Compound  Case  Theory  Remark  Result
Si(100)-(2×1) with one Cl on each dimer atom and adsorbed TaCl5  intact molecule, surface coverage 0.85 nm^-2  RPBE-D3//r²SCAN+rVV10  not checked against measurements  adsorbate binding energy E_b (more negative = stronger binding) -0.27 eV
P42/nmc-phase ZrO2 whose cation sites are 12.5% Al and whose anion sites are 6.25% F  σ = 0, single SQS configuration, Zr28Al4O60F4  r²SCAN+rVV10  not checked against measurements  shortest pseudocubic lattice parameter 5.035 angstrom; intermediate pseudocubic lattice parameter 5.070 angstrom; longest pseudocubic axis 5.217 angstrom